Calculated properties

When Li4 Mg1 O6 Re1 in C2, No. 5 is calculated with r2SCAN, the enthalpy of formation is -2.23 eV atom⁻¹. We ran r2SCAN+rVV10 on Mo1 Nb1 S4 in Pm, No. 6 and found that its atomic volume is 18.7 Å³ per atom. When As2 Ni1 Ru1 Sr1 in I-4m2, No. 119 is calculated with HSE06, the largest unsigned sphere-projected magnetic moment among nickel sites is 0.52 Bohr magnetons and the largest unsigned sphere-projected magnetic moment among ruthenium sites is 0.24 Bohr magnetons. We ran r2SCAN on barium magnesium fluoride in Cmcm, No. 63 and found that its CBM effective mass is 0.52 m_0. We ran r2SCAN on Al1 Co1 Ru1 V1 in F-43m, No. 216 and found that its bulk elastic modulus is 219 GPa. When Ru-99 Mossbauer data on B1 Ca1 Ru2 Sn2 in P4/mmm, No. 123 is calculated with r2SCAN, the Ru Mössbauer isomer shift with respect to ruthenium metal is -0.50 mm/s, the nuclear quadrupole coupling constant of ruthenium is -0.34 mm/s, the V_zz(Ru) is -4.37 ×10²¹ V/m² and the EFG asymmetry (Ru) is 0.70. When C18H20N2Se2 in P-1 is calculated with r2SCAN+rVV10, the B/G ratio is 2.25, the compressional wave velocity is 3.32 km/s, the shear wave velocity is 1.75 km/s, the Debye sound velocity v_D is 1.96 km/s, the Debye temperature T_D is 275 K and the glass limit of κ_lat is 0.84 W/mK. We ran r2SCAN+rVV10 shifted to the HSE06 gap on aluminum monoselenide in P63mc, No. 186 and found that its calculated blueshift of the absorption onset from the bandgap is 1.16 eV, its direct absorption edge (α = 10 μm⁻¹) is 3.37 eV, its absorption coefficient at 589 nm from direct transitions is 0.00 per μm and its photovoltaic efficiency limit of a 0.5 μm film from direct optical transitions is 2.6 %.